First-principles data

single Hf-for-Mo substitution in the uppermost atomic plane of Mo(110) / r2SCAN+rVV10 on rescaled rev-vdW-DF2 geometries (remark: the same calculation in rev-vdW-DF2 missed its lab check on pure metals) / substitution energy E_sub (Hf on the Mo site, elemental solid reference states): -1.14 eV / segregation energy E_seg with respect to the same type of site at a depth of 4.4 Å (negative if this site is favoured): -0.62 eV
rhenium film strained to the in-plane lattice constant of bare TaC(100), 1 ML / r2SCAN+rVV10 / vacuum level relative to the Fermi level: 4.22 eV / min. distance, first deposited layer to substrate carbon atoms: 1.92 Å / Bader charge per atom in the first layer: -0.11 e / absolute Hirshfeld spin moment per atom of the top layer: 0.00 μ_B / d-band centre of the outermost atomic layer, referenced to the Fermi energy: -0.48 eV